DFT results

| Formula | Symmetry | System | measured | Method | Result |
|---|---|---|---|---|---|
| Al5N4Sc | P3m1 | - | - | r2SCAN | V/N 12.6 Å3/atom |
| LuS2 | P21/c | - | - | HSE06 | calculated direct band gap 2.24 eV |
| CaSc2Se3 | Immm | - | - | PBEsol | V/N 21.1 Å3/atom |
| BaGe2 (barium digermanide) | P-3m1 | - | BaGe2 (orthorhombic BaSi2 type, Pnma): density 5.14 g/cm³ | r2SCAN | crystallographic density D_x 5.60 g/cm3; E_hull (compound itself excluded from the hull) 26 meV per atom; E_coh per atom 3.87 eV/atom; Fermi-level density of states 0.10 per eV per atom |
| Ge3Ti5 | I4/mcm | - | - | r2SCAN | crystallographic density D_x 5.98 g/cm3; E_hull (compound itself excluded from the hull) 31 meV per atom; E_coh per atom 5.10 eV/atom; Fermi-level density of states 0.53 per eV per atom |
| BrIPd | P41212 | - | - | r2SCAN | incompressibility 10 GPa |
| AgAu4ClI4 | I212121 | - | - | HSEsol | V/N 36.9 Å3/atom |
| AlAuTe2 | I-42d | temperature: 600, bands: hse06, carriers: electrons, doping: 19 | - | AMSET without the carriers' screening of phonons (r2SCAN's bands fitted to HSE06's, with spin-orbit coupling) | Fröhlich scattering fraction for electrons in the impurity-free crystal at 600 K 94 %; electron POP scattering rate at 600 K (undoped crystal) 43.4 per ps; n-type electrical conductivity from AMSET at a carrier density of 10¹⁹ cm⁻³ and T = 600 K 376 S/cm; S (AMSET, n_e = 10¹⁹ cm⁻³, T = 600 K) -124 μV K⁻¹ |